First-principles data

Formula; Symmetry; Case; Theory; Remark; Result
α-quartz silicon dioxide; P3221; Si-site Mg, in its lowest form at each charge; HSE06 hybrid DFT; not checked against measurements; "transition level above valence band (-1/-2) 3.00 eV; pressure coefficient of the transition level's height above the valence band (-1/-2) -5 meV/GPa; pressure coefficient of the transition level's depth below the conduction band (-1/-2) 110 meV/GPa"
alpha-Al2O3; R-3c; Ru migration by the interstitial mechanism, path: the lowest for long-range travel within one plane, charge +1; r2SCAN meta-GGA; not checked against measurements; migration barrier 2.79 eV
slab model of the monoclinic HfO2 (-111) surface (P21/c, free-standing, 5 cation layers); -; with 2 H2O taken up on each face per 44 Å² cell; one-shot HSE06 on r2SCAN+rVV10 orbitals and geometries; "not checked against measurements; sensitive to the arrangement of H"; change in ionisation energy from the bare film (from the bulk band edge, mean of both faces) -0.74 eV
a-In-Zn-O (cation ratio In:Zn = 1:5); -; "Zn atom (neighbours O at 1.89, 2.02 and 2.07 Å; H at 1.58 Å; nearest metal Zn at 2.86 Å; 1.58 Å from the defect) at interstitial H (charge -1; as H on metal; nearest metals Zn at 1.6 Å, Zn at 1.9 Å, Zn at 2.4 Å, Zn at 2.4 Å and Zn at 2.9 Å)"; LAK ΔSCF on r2SCAN geometries; "not checked against measurements; a learned potential made the glass; usually not the lowest form at this charge; without the cell's charged background, about 0.2 eV higher per unit of positive charge"; core-level Zn 2p binding-energy shift (relative to its element's mean in the defect-free film) -0.07 eV